DFT results

NO adsorbed on bare Cu2O(111), coverage 0.81 per nm², intact by RPBE-D3//r²SCAN+rVV10 (remark: not checked against measurements; distant slab atoms move, so it may depend on the cell's size; the surface is metastable, as it has a lower form) → E_ads (negative for stable adsorption) -1.09 eV
CH3 adsorbate on molybdenum (321) with ethylbenzene preadsorbed at an areal density of 1.2 nm⁻², 1.67 nm² cell, PhEt: ethylbenzene by rev-vdW-DF2 (remark: this method missed its lab check on clean surfaces) → adsorption energy (negative values indicate binding) -2.80 eV
SiCl4 on Si-precovered (16.1 nm⁻²), Si-terminated CoSi2(111), 1.12 nm² cell by r²SCAN+rVV10//rev-vdW-DF2 (remark: the same calculation in rev-vdW-DF2 missed its lab check on clean surfaces) → adsorption energy (negative values indicate binding) -0.38 eV, ΔΔE_ads vs. clean surface (positive = weaker binding) 0.03 eV
NH2/β-Si3N4(0001) with 6.0 nm⁻² Si–H and 6.0 nm⁻² NH, coverage 0.67 per nm², intact by r²SCAN+rVV10 (remark: not checked against measurements; at best metastable, as a reacted form is lower in r2SCAN+rVV10) → E_ads (negative for stable adsorption) -0.31 eV
BF3 adsorbed on fluorinated bixbyite In2O3(111), with 3.4 bridging F per nm², coverage 0.56 per nm², intact by ωB97M-V//r²SCAN+rVV10 (remark: not checked against measurements) → E_ads (negative for stable adsorption) -1.84 eV
SiH3N(CH3)2* on NbSi2(10-12) (Si-terminated) with 16.9 Nb per nm² pre-adsorbed, 1.53 nm² cell by r²SCAN+rVV10//rev-vdW-DF2 (remark: the same calculation in rev-vdW-DF2 missed its lab check on clean surfaces; the surface itself rearranges; the layer rearranges into a lower form than its reference; an adsorbed state may be short-lived; it may split as it lands; the layer is metastable) → adsorption energy (negative values indicate binding) -3.51 eV
Al(N(CH3)2)(C2H5)2(ads) on Al-terminated ZrAl3(110) in the D0₂₃ structure by r²SCAN+rVV10//rev-vdW-DF2 (remark: the same calculation in rev-vdW-DF2 missed its lab check; some starts fell apart, so it may be short-lived) → adsorption energy (negative values indicate binding) -2.36 eV, E_f (vs. Al(s), CH4(g), NH3(g), H2(g)) 2.69 eV
acetylacetone (enol) adsorbed on α-cristobalite SiO2(101) with 4.9 OCH3 per nm², coverage 0.61 per nm², intact by HSE06-D3//r²SCAN+rVV10 (remark: not checked against measurements; distant slab atoms move, so it may depend on the cell's size) → E_ads (negative for stable adsorption) -0.47 eV
SiH2I2 adsorbed on Ge(100)-(2×1) with one OH and one H per dimer, all OH on the same side of the row, coverage 0.78 per nm², intact by r²SCAN+rVV10 (remark: not checked against measurements; at best metastable, as a reacted form is lower in r2SCAN+rVV10) → E_ads (negative for stable adsorption) -0.65 eV
SiH3N(CH3)2 adsorbed on Ru/Si-terminated CsCl-type RuSi(110) precovered with 7.2 Cl per nm², 0.97 nm² cell by optB88-vdW//rev-vdW-DF2 (remark: the same calculation in rev-vdW-DF2 missed its lab check on clean surfaces; the surface itself rearranges; the layer rearranges into a higher form than its reference, and a lower one may exist) → adsorption energy (negative values indicate binding) -1.27 eV
AlHI2 adsorbed on Al/Cu-terminated θ-CuAl2(101) by RPBE//rev-vdW-DF2 (remark: the same calculation in rev-vdW-DF2 missed its lab check) → adsorption energy (negative values indicate binding) -0.88 eV, formation energy with Al(s), HI(g) and H2(g) as reference states -2.32 eV
Si3H8 adsorbed on Si-terminated PtSi(011) (axes b < a < c) precovered with 3.8 CH2CHCH2 per nm², 1.58 nm² cell by r²SCAN+rVV10//rev-vdW-DF2 (remark: the same calculation in rev-vdW-DF2 missed its lab check on clean surfaces) → adsorption energy (negative values indicate binding) -0.49 eV, ΔΔE_ads vs. clean surface (positive = weaker binding) 0.03 eV